DFT results

formula	symmetry	method	remark	formation energy [eV per atom]
intermetallic Co$_2$Cu$_5$Al$_5$	P3m1	mBEEF	doubtful: it includes the strain energy of another functional's geometry	-0.14
Zr4IrPt3Ga2Al2	Imm2	DFT-PBEsol	-	-0.92
ordered Sc$_{0.375}$In$_{0.25}$Al$_{0.375}$N	P3m1	DFT-PBEsol	-	-1.12
SnSiO4	P63	DFT-HSE06	-	-2.15
SrPbTi$_6$O$_{14}$ (strontium lead titanium oxide)	Pm	DFT-r2SCAN	-	-3.22
KAg3ZrSeS3	R3m	MS-PBEl	-	-0.79
Y$_3$MnAl$_3$Si$_2$ (yttrium manganese aluminum silicide)	P$\bar{6}$2m	DFT-PBEsol	-	-0.64
SrMg$_5$Se$_6$ (strontium magnesium selenide)	C2/m	PET-OMAD-S+D3(BJ) (machine-learned potential)	-	-1.41